r²SCAN run on Rh₂IrPt₂ (Immm, orthorhombic) finished: reflectance (450 nm) = 77 %, reflectance (550 nm) = 80 %, reflectance (633 nm) = 81 %, reflectance (650 nm) = 81 %
r²SCAN run on PdP₂O₇ (P2₁/c, monoclinic) finished: mean Bader basin volume (Pd) = 10.7 Å³, mean Bader basin volume (P) = 2.9 Å³, mean Bader basin volume (O) = 14.6 Å³
r²SCAN run on Ta₄WRh (P4/mmm, tetragonal) finished: absorption of a small sphere in water (400 to 700 nm) = 13 μm²/μm³, absorption of a small sphere in water (700 to 1350 nm) = 3.7 μm²/μm³
r²SCAN run on MnCo₂ (Cmcm, orthorhombic) finished: formation energy = -0.14 eV/atom
r²SCAN run on MgFeRhPt (F-43m) finished: states at the Fermi level = 0.83 per eV per atom
r²SCAN run on Cr₂MnB₂ (P4/mbm, tetragonal) finished: states at the Fermi level per eV per atom of its element (Cr 3d) = 0.57, states at the Fermi level per eV per atom of its element (Mn 3d) = 0.33, states at the Fermi level per eV per atom of its element (B 2p) = 0.030
r²SCAN+rVV10 run on C10H10N12NiO2 (P21/c) finished: effective density of valence states at 300 K = 5.4e+20 per cm³, distance to the next valence band of its spin = 0.00 eV, distance to the valence top of the other spin = 0.41 eV
r²SCAN+rVV10 run on RbLiTcBr₆ (P-31c, trigonal) finished: electron density of states mass = 8.8 m_e, effective density of conduction states at 300 K = 6.5e+20 per cm³, distance to the next conduction band of its spin = 0.00 eV, hole mass = 27 m_e, hole density of states mass = 8.7 m_e, effective density of valence states at 300 K = 6.5e+20 per cm³
r²SCAN run on Hf₃Ni₂CuZn₃ (P-62m, hexagonal) finished: bulk modulus = 149 GPa
r²SCAN run on Cr₂Pd₅Pt₅ (C2/m, monoclinic) finished: states at Fermi level with spin-orbit coupling = 1.22 per eV per atom
r²SCAN run on Ba₂IrH₅ (I4mm, tetragonal) finished: electron density of states mass = 1.9 m_e, effective density of conduction states at 300 K = 6.5e+19 per cm³, distance to the next conduction band = 0.66 eV, hole mass = 1.9 m_e, hole density of states mass = 5.0 m_e, effective density of valence states at 300 K = 2.8e+20 per cm³
r²SCAN+rVV10 run on C₁₂H₁₇NOZn (P-1, triclinic) finished: electrons per atom (filled shells, C 2p) = 2.9, band centre from the valence band top (filled shells, C 2p) = -5.18 eV, electrons per atom (filled shells, O 2p) = 4.8, band centre from the valence band top (filled shells, O 2p) = -4.41 eV
r²SCAN run on CrPd₆Al (Cmmm, orthorhombic) finished: states at the Fermi level = 0.70 per eV per atom
r²SCAN run on YZr₂Cu₄Si₄ (Immm, orthorhombic) finished: mean Bader charge (Y) = 1.60 e, mean Bader charge (Zr) = 1.55 e, mean Bader charge (Cu) = -0.35 e, mean Bader charge (Si) = -0.82 e
r²SCAN run on Sr₄Pd (Pm-3m, cubic) finished: nearest neighbours (Sr–Pd) = 3.05 Å, nearest neighbours (Sr–Sr) = 4.32 Å
r²SCAN+rVV10 run on Sc₂TeS₂ (Immm, orthorhombic) finished: electron mass (along c) = 0.45 m_e, electron mass (along b) = 0.75 m_e, electron mass (along a) = 1.0 m_e